* (110) cubic CuPtSb surface (F-43m, #216), slab thickness = 6.4 Å: HSEsol DOS within ~0.2 eV of EF 0.289 states/eV per atom
* (10-10) trigonal Sc3RuPt2 surface (P-3m1, #164), slab thickness = 3.9 Å: HSE06 hybrid DFT DOS within ~0.2 eV of EF 0.410 states/eV per atom